Σ59 (553)[1-10] symmetric tilt grain boundary in fcc Cu; DFT (r2SCAN); min. Cu-Cu interatomic distance, d_min 2.35 Å